DFT results

NaYPaS$_{4}$ (Imma, orthorhombic)
functional: r²SCAN+rVV10
site-projected magnetic moment of Pa: 0.92 μB